Calculated properties

compound	space group	case	functional	remark	result
Ag2Ga2S3Te	C2	-3% biaxial strain in the (001) plane	DD-RSH-CAM	-	theoretical smallest direct gap 2.406 eV
CsRbLi4BiSb	Pmm2	at 4 GPa	PBEsol	-	theoretical smallest direct gap 0.852 eV
intermetallic NbAl	Cmmm	-	LDA	-	volume 16.0 Å³/atom
half-Heusler NaZnSb	-	-	PET-OMat-S (machine-learned potential)	-	shear modulus (Hill average) 23.47 GPa; Young's modulus (Hill average) 58.34 GPa; elastic constant C11 69.40 GPa; elastic constant C12 21.99 GPa; elastic constant C44 23.32 GPa; Poisson's ratio (Hill average) 0.243
FrCdCl3	P63/mmc	-	rev-vdW-DF2	-	theoretical smallest direct gap 3.554 eV
In3AlP3As	Amm2	+2.4% biaxial strain in the (010) plane	r2SCAN+D3(BJ)-ATM	-	theoretical smallest direct gap 1.028 eV
titanium palladium nitride (Ti<sub>2</sub>PdN)	R-3m	-	LDA	-	volume 12.1 Å³/atom
zirconium vanadium boride (ZrVB<sub>4</sub>)	Immm	-	BEEF-vdW	-	volume 9.2 Å³/atom
Ba4P2FBr	P2/m	-	r2SCAN+D4	without LO-TO splitting	highest zone-center phonon 244 cm-1
Be3CdSe2Te2	C2	-	SevenNet-0 (machine-learned potential)	-	transverse speed of sound in a polycrystal 2.000 km/s; elastic Debye temperature 236.0 K
lead tin telluride (PbSn<sub>3</sub>Te<sub>4</sub>)	Cmmm	-	HSE06	doubtful	electron effective mass 0.11 m_e
cadmium tin selenide (CdSnSe<sub>2</sub>)	P4/mmm	-	r2SCAN	-	formation energy -0.52 eV/atom
intermetallic Au<sub>2</sub>AgSn<sub>2</sub>	P3m1	-	LAK	doubtful: it includes the strain energy of another functional's geometry	formation energy 0.07 eV/atom
intermetallic NbWPd<sub>2</sub>	Pmmm	-	PBEsol	-	longitudinal speed of sound in a polycrystal 5.412 km/s; transverse speed of sound in a polycrystal 2.841 km/s; elastic Debye temperature 381.1 K
scandium indium nitride (Sc<sub>4</sub>In<sub>3</sub>N<sub>7</sub>)	R3m	-3% uniaxial strain parallel to [0001]	PBEsol	-	static dielectric constant 41.1
rubidium potassium zinc phosphide (RbKZn<sub>2</sub>P<sub>2</sub>)	P-3m1	-	LDA	-	lowest optical phonon at the zone centre (negative if imaginary) 63.13 cm⁻¹
lanthanum tantalum oxide (LaTaO<sub>4</sub>)	Cmc2<sub>1</sub>	-	HSE06	-	theoretical band gap 4.95 eV
PdPtS4Cl4	P-1	-	HISS	doubtful: it includes the strain energy of another functional's geometry	energy of mixing from PtS2Cl2 and PdS2Cl2 in the C2/m structure 0.544 meV/atom
vanadium phosphide (VP)	I4<sub>1</sub>md	-	CHGNet 0.3.0 (machine-learned potential)	-	lowest optical phonon at the zone centre (negative if imaginary) 148.7 cm⁻¹
Ba2TiPtO6	Fm-3m	-	PBEsol	-	bulk modulus 182 GPa
cesium rubidium magnesium arsenide (CsRbMg<sub>2</sub>As<sub>2</sub>)	P4mm	-	PBEsol	without LO-TO splitting	highest zone-center phonon 285 cm-1
lithium vanadium fluoride (LiVF<sub>6</sub>)	Fm-3m	-	r2SCAN	-	volume 13.5 Å³/atom
MgTl<sub>2</sub>SiTe<sub>4</sub>	I-42m	-1.5% uniaxial strain parallel to [100]	PBEsol	-	energy relative to the unstrained cell 0.604 meV/atom; uniaxial stress, positive in tension -0.433 GPa
HfAlB4	P6/mmm	2 + 2 superlattice	MN12-L	-	density of states within about 0.4 eV of the Fermi level 0.147 states/eV per atom
CaAlGaPo<sub>4</sub>	I222	-	r2SCAN	-	hole mass (harmonic mean over directions) 0.188 m_e
tin lead silicide (Sn<sub>2</sub>PbSi)	P3m1	lattice parameters set to Sn<sub>2</sub>GeSi values	LDA	-	density of states within about 0.2 eV of the Fermi level 0.172 states/eV per atom
LiFeZr2O6	R3	-	vdW-DF-cx+U	-	magnetic moment 0.50 μB/atom
hafnium selenide (HfSe<sub>2</sub>)	I-42d	-	HSE06+BSE	-	binding energy of the lowest direct exciton 0.560 eV; energy of the lowest bright exciton 2.410 eV
tantalum niobium silicide (Ta<sub>2</sub>NbSi)	Ama2	-	HSE06	-	density of states within about 0.2 eV of the Fermi level 0.915 states/eV per atom
Sr2PdO4	Cmmm	-	r2SCAN	doubtful	static dielectric constant 11.6
calcium zinc oxide (Ca<sub>3</sub>ZnO)	Pm-3m	-	MACE-MPA-0 (machine-learned potential)	-	volume 22.8 Å³/atom
SeOF<sub>2</sub>	P2<sub>1</sub>/m	P = 1 GPa	rVV10	-	theoretical smallest direct gap 3.629 eV